Simulation summary

PdPtSi [F-43m], (110) facet, 8.1 Å film / PBEsol (remark: doubtful: it includes the strain energy of another functional's geometry) / specific surface energy 1.6 J/m²
TaNbC2 [R-3m], (11-20) surface, 7.9 Å film / MACE-MPA-0 (machine-learned potential) / specific surface energy 2.6 J/m²
beta-Ga2O3 [C2/m], (100) surface, 17.9 Å film / r²SCAN (remark: doubtful: it includes the strain energy of another functional's geometry) / specific surface energy 0.7 J/m²
O4TiV [Cmmm], (100) facet, 13.0 Å film / PBE / specific surface energy 0.2 J/m²